First-principles data

Ta2O9Te2 (No. 14) | r²SCAN | mean net atomic charge of Ta from Bader analysis: 3.09 e | mean net atomic charge of Te from Bader analysis: 2.45 e | mean net atomic charge of O from Bader analysis: -1.23 e
UPTe (No. 139) | r²SCAN | L* (CIELAB colour): 71 | a* coordinate in CIELAB color space: 1 | b* coordinate in CIELAB colour space: -2 | C*ab: 3
K3NaNp2O9 (P-3m1) | r²SCAN | E_above_hull: 66 meV atom⁻¹ | cohesion energy: 5.00 eV/atom | theoretical density: 5.41 g cm⁻³ | energy of formation including the spin-orbit interaction: -2.521 eV/atom
Cu3PdLa4 (No. 25) | r²SCAN | stiffness coefficient c11: 69.0 GPa | stiffness coefficient c12: 40.7 GPa | stiffness coefficient c13: 48.2 GPa | stiffness coefficient c22: 77.4 GPa | stiffness coefficient c23: 47.9 GPa | stiffness coefficient c33: 60.3 GPa
Hf2GeSb (No. 160) | r²SCAN | L* (CIELAB colour): 74 | a* coordinate in CIELAB color space: -1 | b* coordinate in CIELAB colour space: 2 | C*ab: 2
MgAg2Rb2Br6 (No. 12) | r2SCAN+rVV10 | calculated E_gap: 2.54 eV
Rh3Sr2Sb2 (No. 12), 121Sb Mössbauer spectrum | r²SCAN | Sb isomer shift relative to InSb: 1.86 mm/s | e²qQ for Sb: -1.66 mm/s | principal EFG component Vzz at the Sb site: 3.78 ×10²¹ V/m² | EFG asymmetry (Sb): 0.64
Rh2ScSb (No. 139) | r²SCAN | free-carrier plasma frequency: 2.79 eV | root-mean-square Fermi velocity: 3.75 ×10⁵ m/s | product of electrical resistivity ρ and carrier mean free path λ: 27.3 ×10⁻¹⁶ Ω m² | ωp,min: 1.86 eV | Drude plasma energy (maximum over directions): 4.05 eV | resistivity–mean free path product along the best axis: 15.4 ×10⁻¹⁶ Ω m²
GaRu3V2 (No. 123) | r²SCAN | worst-axis ρ0λ: 79.8 ×10⁻¹⁶ Ω m² | current spin polarization: 15 %
Na2Ni2O5 (P1) | r2SCAN+U | atomic volume: 10.7 Å3/atom
Al2Cu5Pd (No. 55) | r²SCAN | Fermi-level DOS projected onto Pd 4d orbitals (per eV per Pd atom): 0.26 | Fermi-level DOS projected onto Cu 3d orbitals (per eV per Cu atom): 0.11 | Fermi-level DOS projected onto Al 3p orbitals (per eV per Al atom): 0.55
In9HfLa2 (No. 123) | r²SCAN | bare intraband plasma frequency ħω_p: 4.53 eV | smallest eigenvalue of the unscreened plasma frequency tensor: 4.15 eV | lowest volume plasmon energy Ep: 12.03 eV | −ε′/ε″ (633 nm): 0.58 | solar absorptivity of the opaque material: 30 % | VLT (10 nm film): 19 %